Calculated properties

## LaAlS3 in R-3c
DFT-r2SCAN results
remark: doubtful: the cell and its end members may not have kept one structure
E_mix (ref. La₂S₃ and Al₂S₃, both R3̄c): 27.28 meV per atom